DFT results

We ran r2SCAN+rVV10 on a Heusler ScAu2In(1 1 1) slab and found that its surface formation energy is 1.34 J m-2. When Na-doped CuGaSe2 (10^18 cm⁻³) grown at 575 °C with an anion share of 0.9 and a Cu share of 0.9 is calculated with VASP (PBEsol), the supersaturation Δμ is -0.122 eV. We ran our DFT code (r2SCAN) on 4H-SiC, doped with 10^20.15 cm⁻³ Al, grown at 2200 °C with anion share 0.8 (remark: in holes, at the solubility limit) and found that its doping limit in cm⁻³ (log10) is 20.62. We ran DFT-PBE on NaAuGe in Imm2 and found that its calculated Eg is 0.00 eV. When Lu2HfO5 in Imm2 is calculated with DFT (r2SCAN) (remark: without LO-TO splitting), the top zone-centre optical mode is 655 cm⁻¹. We ran optB86b-vdW on Lu3PtTeI2 in R3m and found that its volume per atom is 29.3 Å3/atom. We ran DFT (r2SCAN) on Cs3(HF2)2I in Amm2 and found that its theoretical density is 4.12 g cm⁻³, its formation energy ΔEcp relative to the most competing phases is 21 meV atom⁻¹ and its cohesive energy is 3.41 eV per atom. We ran PBE plus HSE06's difference at one k-point, with HSE06 band edges on Te in 1.9 µm of silicon, doped to 1e16 cm⁻³ and found that its Et − Ev of the first level is 0.643 eV and its last level's depth below the conduction band minimum is 0.210 eV. When WS2 doped to 10^17 cm⁻³ with niobium and grown at 900 °C with the anion chemical potential a fraction 0 of the way from the anion-poor to the anion-rich limit is calculated with VASP (PBEsol), the log10 of the hole concentration in cm⁻³ is 16.80, the solid solubility as log10(atoms/cm³) is 20.20 and the supersaturation Δμ is -1.14 eV. When a SmPtSi3(1 0 0) slab in I4mm is calculated with RPBE, the RPBE adsorption energy of H is 0.09 eV, the ΔE_CH3* (RPBE) is 0.75 eV and the RPBE adsorption energy difference ΔE_H − ΔE_CH3 is -0.66 eV. When a BaSrCuSi(0 0 1) slab in Pmmn is calculated with DFT (r2SCAN), the surface formation energy is 0.29 J m-2. When CdF2 in P-3m1 is calculated with r2SCAN+rVV10, the magnetic moment per atom is 0.00 μ_B/atom. When MoS2: monolayer MoS2 with 1 H added and 3 Mo removed, structure 7ae2af is calculated with our DFT code (PBEsol), the E − E_initial is -2.20 eV. When the HO–Si(NH)–S–Si–SH surface dimer at +0.5% strain is calculated with DFT-PBE, the sum of the strain and steric energies is 1.35 eV per dimer and the ionization potential is 4.89 eV. We ran VASP (PBEsol with hybrid band edges) on aluminum-doped germanium grown at 900 °C with a dopant concentration of 10^19.63 cm⁻³ (remark: in holes, at the solubility limit) and found that its doping limit in cm⁻³ (log10) is 20.46. We ran VASP (PBEsol with hybrid band edges) on GaSb doped to 10^19.33 cm⁻³ with beryllium and grown at 550 °C with the anion chemical potential a fraction 1 of the way from the anion-poor to the anion-rich limit and found that its log10 of the hole concentration in cm⁻³ is 19.33, its decimal logarithm of the compensation charge density in cm⁻³ is 15.66 and its supersaturation Δμ is -0.238 eV.